Computed values

crystal	space group	system	theory	remark	magnetic moment [μB/atom]
SrCo2Ga2	P4/nmm, tetragonal	(100) face, 4.2 Å film	optB88-vdW	-	0.23
H2CoO2	P-3m1, trigonal	ultrathin sheet, 4 layers	r²SCAN+rVV10	-	0.60
Cu2NiO3	Pmmn	(010) surface, 14.0 Å film	r2SCAN meta-GGA	not the ground state	0.49
Pd3CoPtNi7	Pmm2, orthorhombic	-	r2SCAN meta-GGA	doubtful: the cell isn't fully relaxed	0.76
PuNiC2	Amm2	(010) surface, 4.5 Å film	r2SCAN meta-GGA	-	1.47
MnV2Co4Ga	I4mm, tetragonal	-	r2SCAN meta-GGA	-	1.00
SrRhF6	R-3m	(11-20) surface, 10.8 Å film	HSE06 hybrid DFT	-	0.12
ZnMoF6	R-3, rhombohedral	(11-20) face, 7.8 Å film	GGA-PBEsol	-	0.25
MnFeAl2	Fm-3m, cubic	(110) face, 8.2 Å film	GGA-PBEsol	-	0.94
SrMoF6	Fm-3m, cubic	-	r2SCAN meta-GGA	-	0.25
KPrO2	R-3m, rhombohedral	(11-20) face, 3.6 Å film	HISS	-	0.50
Rh3Ni4	I4/mmm, tetragonal	(001) face, 12.2 Å film	GGA-PBEsol	-	0.71
Yb2GdIn3	P-3m1	-	r2SCAN meta-GGA	4f moments left out	1.21
Ru5Co	R32, rhombohedral	(10-10) face, 5.3 Å film	GGA-PBEsol	doubtful	0.06
Sc3RuCo2Sn3	P-62m, hexagonal	(10-10) face, 12.8 Å film	BEEF-vdW	-	0.02
Cs4RuO4	I4/m, tetragonal	(001) face, 8.8 Å film	HSEsol	not the ground state	0.22
LaFe2Si	R3m, rhombohedral	(11-20) face, 5.9 Å film	r2SCAN meta-GGA	-	1.05
Nb2Co3Cu	Ama2	(110) surface, 8.5 Å film	HSE06 hybrid DFT	-	0.94
Ni2Cu	C2/c, monoclinic	(001) face, 8.1 Å film	r2SCAN meta-GGA	-	0.45
L12 VNi3	-	-	BEEF-vdW	-	0.28
YFeGe2	R-3m, rhombohedral	(11-20) face, 6.0 Å film	GGA-PBEsol	not the ground state	0.45
CdVO3	Pnma, orthorhombic	(100) face, 7.1 Å film	r²SCAN+D3(BJ)	-	0.20
MnFeHfSi2	I-4m2, tetragonal	(100) face, 7.4 Å film	GGA-PBEsol	-	0.58
ScMnGe	Pnma	-	HSE06 hybrid DFT	not the ground state	1.31